| Compound | Symmetry | System | Method | Remark | ⁵³Cr isotropic hyperfine parameter a [MHz] | Anisotropic hyperfine constant b of ⁵³Cr (A∥ = a + 2b) [MHz] |
|---|---|---|---|---|---|---|
| rutile TiO₂ | - | substitutional chromium impurity at the titanium site, charge +1, spin 1/2, about C1 symmetry, nucleus: Cr with 6 O at 1.62 to 2.25 Å, part of the defect and with the most spin | HSE06 | transition-metal guests' couplings missed their lab check; the orbital term is left out, and may be large | 27.0 | 27.4 |
| C | Fd-3m | Cr on C's site, charge 0, spin 1, about Td symmetry, nucleus: Cr with 12 C at 1.78 to 2.57 Å, part of the defect and with the most spin | HSE06 | transition-metal guests' couplings missed their lab check; the orbital term is left out, and may be large | 7.29 | 0.00 |